First-principles data

formula; case; method; remark; ETS relative to the separated reactants [eV]; transition-state energy relative to the adsorbed state [eV]
clean (110) facet of W; "reaction [C3H8N]* + HfCp(NMe2)3 → NMe2* + [C3H8N]Hf(C5H5)(NMe2)2* (HfCp(NMe2)3 = (cyclopentadienyl)tris(dimethylamido)hafnium) at a full inhibitor layer of trimethylamine (bound by NMe3 → C3H8N* + ½ H2; 3.4 per nm²), 1.48 nm² supercell"; r2SCAN+rVV10; "not checked against measurements; from a constrained structure, not a true saddle"; 2.53; 3.30
amorphous TiO2 with 4.1 OH per nm²; "reaction O-[C6H11]* + Ru(EtCp)2 → O-Ru(EtCp)* + [C6H11]EtCp (Ru(EtCp)2 = bis(ethylcyclopentadienyl)ruthenium) at a full inhibitor layer of 3-hexyne (bound by hexyne + H* → C6H11*; 2.7 per nm²), 1.46 nm² cell"; rev-vdW-DF2//r2SCAN+rVV10; "not checked against measurements; a higher saddle may lie on the way; an unconfirmed saddle; one patch of a glass that a learned potential made"; 2.50; 3.08